Relaxed structures from a DFT study of one H atom on free-standing monolayer h-BN with a four-atom hole (one B and its three neighbours)

They can include metastable forms, forms that only their symmetry keeps from distorting, and reference structures, such as a clean host or a free molecule. Many lattices were held, and may come from another functional. Learned potentials proposed many of the starting structures, and made any amorphous part.

A sheet (35 B, 1 H and 33 N atoms, net moment 1 μB), relaxed in r2SCAN+rVV10:
69
Lattice="14.9898 0 0 -7.4949 12.9816 0 0 0 14" pbc="T T F"
N 2.26 1.3 6.203
N 12.726 1.299 6.203
N 4.921 1.421 6.209
N 7.493 1.436 6.209
N 10.064 1.421 6.206
B -1.001 2.115 6.204
B 0.997 2.116 6.204
B 3.607 2.077 6.204
B 6.209 2.144 6.205
B 8.776 2.144 6.204
B 11.379 2.077 6.202
N 3.697 3.543 6.201
N 11.289 3.542 6.199
N -1.22 3.562 6.207
N 1.216 3.562 6.207
N 6.23 3.59 6.199
N 8.756 3.59 6.197
B -2.473 4.287 6.206
B -0.002 4.327 6.211
B 2.469 4.287 6.207
B 4.967 4.295 6.2
B 7.493 4.319 6.197
B 10.019 4.295 6.198
N -2.498 5.745 6.211
N 2.494 5.746 6.214
N -0.002 5.763 6.217
N 4.995 5.761 6.202
N 7.493 5.777 6.194
N 9.99 5.761 6.199
B -1.255 6.479 6.219
B 1.251 6.479 6.219
B 3.745 6.483 6.21
B 6.25 6.517 6.198
B 8.736 6.517 6.197
B 11.24 6.483 6.209
N -3.763 7.936 6.219
N -1.255 7.924 6.228
N 1.251 7.924 6.226
N 3.759 7.936 6.216
N 6.267 7.994 6.198
N 8.718 7.994 6.199
B -2.506 8.646 6.228
B -0.002 8.647 6.23
B 2.502 8.646 6.225
B -5.014 8.686 6.213
B 5.009 8.686 6.211
B 7.493 8.803 6.197
N -5.016 10.134 6.221
N -2.501 10.089 6.234
N -0.002 10.093 6.234
N 2.496 10.089 6.23
N 5.011 10.134 6.217
N 7.492 10.356 6.197
B -3.744 10.807 6.23
B -1.253 10.816 6.234
B 1.249 10.816 6.231
B 3.74 10.807 6.224
B -6.163 11.042 6.212
B 6.156 11.043 6.208
N -3.799 12.244 6.23
N 3.794 12.244 6.22
N -1.268 12.259 6.228
N 1.263 12.259 6.226
B -5.158 12.783 6.215
B 5.154 12.781 6.21
B -2.543 12.967 6.223
B -0.002 12.974 6.221
B 2.538 12.966 6.218
H 7.557 12.691 7.806

A sheet (35 B, 1 H and 33 N atoms, net moment 1 μB), relaxed in r2SCAN+rVV10:
69
Lattice="14.9898 0 0 -7.4949 12.9816 0 0 0 14" pbc="T T F"
B 7.494 0 6.21
N 2.262 1.307 6.201
N 12.725 1.307 6.2
N 4.923 1.429 6.204
N 7.493 1.444 6.205
N 10.064 1.429 6.203
B -1.003 2.123 6.206
B 1.001 2.123 6.207
B 3.609 2.085 6.202
B 11.378 2.085 6.201
B 6.21 2.152 6.203
B 8.777 2.152 6.203
N -1.219 3.569 6.211
N 1.217 3.569 6.212
N 3.698 3.55 6.204
N 6.231 3.598 6.201
N 8.756 3.598 6.201
N 11.289 3.55 6.203
B -2.472 4.295 6.209
B -0.001 4.334 6.213
B 2.469 4.295 6.209
B 4.968 4.304 6.203
B 7.494 4.327 6.201
B 10.019 4.304 6.203
N -2.497 5.753 6.212
N -0.001 5.77 6.215
N 2.494 5.753 6.212
N 4.996 5.769 6.205
N 7.494 5.786 6.201
N 9.991 5.769 6.205
B -3.749 6.491 6.21
B -1.254 6.487 6.215
B 1.251 6.487 6.215
B 3.746 6.491 6.21
B 6.251 6.526 6.203
B 8.736 6.526 6.203
N -3.762 7.944 6.212
N -1.254 7.931 6.216
N 1.251 7.931 6.216
N 3.759 7.944 6.212
N 6.269 8.003 6.203
N 8.718 8.003 6.204
B -5.013 8.695 6.21
B -2.505 8.654 6.215
B -0.001 8.655 6.217
B 2.502 8.654 6.215
B 5.01 8.694 6.209
B 7.493 8.813 6.202
N -5.015 10.143 6.213
N -2.5 10.097 6.216
N -0.001 10.101 6.216
N 2.497 10.097 6.215
N 5.012 10.142 6.21
N 7.493 10.368 6.201
B -3.743 10.815 6.215
B -1.253 10.823 6.215
B 1.25 10.823 6.215
B 3.74 10.815 6.213
B -6.16 11.052 6.207
B 6.157 11.053 6.206
N -3.797 12.252 6.213
N -1.266 12.267 6.212
N 1.264 12.267 6.212
N 3.794 12.252 6.211
B -5.157 12.789 6.208
B 5.155 12.788 6.206
B -2.542 12.974 6.21
B 2.539 12.974 6.209
H -7.485 12.97 7.799

A sheet (35 B, 1 H and 33 N atoms, net moment 1 μB), relaxed in r2SCAN+rVV10:
69
Lattice="14.9898 0 0 -7.4949 12.9816 0 0 0 14" pbc="T T F"
B 7.493 0.001 6.601
N 2.263 1.343 6.595
N 12.728 1.305 6.595
N 4.921 1.43 6.595
N 7.492 1.444 6.593
N 10.064 1.429 6.592
B -1.002 2.126 6.595
B 1 2.141 6.593
B 3.611 2.099 6.59
B 11.378 2.084 6.593
B 6.208 2.152 6.59
B 8.776 2.152 6.59
N -1.221 3.572 6.596
N 1.215 3.583 6.59
N 3.698 3.559 6.584
N 6.229 3.599 6.585
N 8.756 3.599 6.587
N 11.288 3.55 6.592
B -2.474 4.296 6.595
B -0.005 4.342 6.593
B 2.468 4.303 6.587
B 4.968 4.308 6.584
B 7.492 4.328 6.585
B 10.018 4.304 6.59
N -2.499 5.754 6.599
N -0.004 5.775 6.595
N 2.492 5.758 6.588
N 4.994 5.77 6.583
N 7.492 5.786 6.584
N 9.99 5.77 6.591
B -1.256 6.489 6.601
B 1.249 6.49 6.593
B 3.743 6.493 6.585
B 6.248 6.524 6.583
B 8.734 6.528 6.588
B 11.24 6.491 6.599
N -3.761 7.944 6.608
N -1.254 7.931 6.61
N 1.249 7.933 6.597
N 3.754 7.943 6.587
N 6.261 7.998 6.583
N 8.716 8.003 6.593
B -5.009 8.693 6.608
B -2.503 8.653 6.617
B -0.003 8.655 6.606
B 2.498 8.654 6.593
B 5.002 8.692 6.586
B 7.482 8.804 6.589
N -5.001 10.139 6.623
N -2.492 10.092 6.628
N -0.001 10.101 6.61
N 2.491 10.097 6.596
N 4.999 10.137 6.59
N 7.463 10.35 6.593
B -3.735 10.81 6.627
B -1.251 10.821 6.618
B 1.247 10.824 6.602
B 3.732 10.814 6.594
B -6.182 10.99 6.598
B 6.14 11.044 6.592
N -3.787 12.241 6.626
N -1.266 12.266 6.61
N 1.262 12.268 6.6
N 3.791 12.252 6.597
B -5.114 12.839 6.602
B 5.152 12.785 6.595
B -2.539 12.972 6.61
B 2.537 12.975 6.596
H -5.993 12.114 7.417

A sheet (35 B, 1 H and 33 N atoms, net moment 1 μB), relaxed in r2SCAN+rVV10:
69
Lattice="14.9898 0 0 -7.4949 12.9816 0 0 0 14" pbc="T T F"
B -5.029 12.975 6.374
N 2.329 1.422 6.513
B 1.032 2.173 6.548
N -3.785 12.274 6.538
B 4.974 0.009 6.565
B 7.505 0.005 6.59
N 12.75 1.297 6.617
N 4.948 1.45 6.554
N 7.512 1.447 6.583
N 10.083 1.424 6.606
B -0.982 2.127 6.592
B 3.658 2.149 6.556
B 8.796 2.15 6.597
B 11.399 2.078 6.614
B 6.234 2.162 6.572
N 11.306 3.544 6.619
N -1.207 3.574 6.606
N 1.228 3.607 6.586
N 3.723 3.594 6.576
N 6.248 3.605 6.581
N 8.773 3.594 6.604
B -2.462 4.296 6.621
B 2.482 4.323 6.583
B 4.99 4.322 6.581
B 7.511 4.324 6.598
B 10.035 4.298 6.621
B 0.002 4.354 6.603
N -2.493 5.755 6.633
N -0.005 5.786 6.612
N 2.493 5.771 6.59
N 4.998 5.773 6.586
N 7.501 5.776 6.609
N 10.001 5.76 6.638
B -3.745 6.49 6.644
B -1.258 6.5 6.627
B 1.247 6.5 6.602
B 3.745 6.495 6.588
B 6.251 6.509 6.597
B 8.743 6.513 6.639
N -1.264 7.944 6.634
N 1.24 7.941 6.602
N 3.745 7.94 6.59
N 6.247 7.968 6.601
B -0.012 8.664 6.614
B 2.491 8.656 6.595
B 4.995 8.674 6.598
N -2.52 10.113 6.646
N -0.014 10.109 6.604
N 2.483 10.097 6.595
N 4.985 10.117 6.608
B -1.266 10.831 6.61
B 1.24 10.826 6.597
B 3.728 10.806 6.605
N 3.801 12.244 6.62
N -1.259 12.276 6.592
N 1.27 12.268 6.596
B 5.167 12.77 6.64
B 2.55 12.971 6.606
N -3.764 7.943 6.66
N 8.716 7.979 6.673
B -2.516 8.667 6.653
B 9.973 8.683 6.703
B 7.466 8.753 6.651
N 7.429 10.256 6.724
B -3.776 10.831 6.665
B 6.135 10.998 6.676
N -5.027 10.128 6.795
B -6.265 10.879 6.988
H -6.234 11.913 7.626

A sheet (35 B, 1 H and 33 N atoms, net moment 1 μB), relaxed in r2SCAN+rVV10:
69
Lattice="14.9898 0 0 -7.4949 12.9816 0 0 0 14" pbc="T T F"
H -5.932 12.428 6.372
B -5.06 12.965 7.026
N -3.79 12.269 7.221
B 4.961 0.001 7.319
N 2.326 1.417 7.298
B 1.037 2.167 7.343
B -3.773 10.835 7.343
N 12.745 1.29 7.396
N 4.941 1.442 7.354
N 7.505 1.439 7.388
N 10.077 1.417 7.4
B -0.983 2.12 7.373
B 3.646 2.137 7.376
B 8.789 2.141 7.401
B 11.393 2.07 7.4
B 6.225 2.152 7.388
N 11.301 3.536 7.403
N -1.21 3.566 7.391
N 1.224 3.603 7.412
N 3.716 3.585 7.428
N 6.241 3.597 7.419
N 8.768 3.585 7.414
B -2.465 4.287 7.4
B -0.001 4.348 7.409
B 2.479 4.317 7.428
B 4.982 4.311 7.432
B 7.504 4.314 7.424
B 10.03 4.288 7.413
N -2.497 5.746 7.406
N -0.009 5.78 7.417
N 2.49 5.766 7.436
N 4.993 5.765 7.44
N 7.495 5.767 7.435
N 9.996 5.752 7.422
B -1.262 6.492 7.408
B 1.243 6.494 7.425
B 3.741 6.489 7.438
B 6.245 6.498 7.439
B 8.738 6.501 7.436
B 11.242 6.479 7.411
N -3.767 7.932 7.407
N -1.268 7.937 7.401
N 1.237 7.935 7.415
N 3.742 7.935 7.432
N 6.243 7.959 7.44
B 2.487 8.65 7.418
B -2.519 8.661 7.394
B -0.016 8.658 7.397
B 4.991 8.669 7.436
B 9.973 8.668 7.436
N -2.523 10.105 7.362
N -0.017 10.102 7.379
N 2.48 10.091 7.406
N 4.984 10.113 7.432
B -1.27 10.825 7.36
B 1.236 10.82 7.39
B 3.723 10.801 7.416
N 3.795 12.238 7.413
N -1.267 12.268 7.359
N 1.263 12.262 7.388
B 5.16 12.767 7.422
B 0.001 12.979 7.378
B 2.542 12.964 7.399
N 8.712 7.97 7.451
B 7.461 8.738 7.454
N -5.028 10.121 7.464
N 7.427 10.253 7.495
B 6.128 11 7.464
B -6.256 10.85 7.628
